Computed values

Q: What does HSE06 give for vacant O site near the boundary between non-crystalline Y2O3 and non-crystalline SiO2 (a-Y2O3 side, 3.7 Å from interface 1, site with 3 Y nearest neighbors) (remark: one site in one model; this method missed its lab check)?
A: The vertical transition level relative to the a-Y2O3 valence band maximum, q = +1 → 0 is 4.83 eV, the E_rel (q: +1 → 0, after the vertical transition) is 0.88 eV, the vertical transition level relative to the a-Y2O3 valence band maximum, q = 0 → +1 is 3.01 eV, the E_rel (q: 0 → +1, after the vertical transition) is 0.93 eV and the ΔQ between the relaxed geometries of charge states +1 and 0 is 5.0 amu^½ Å.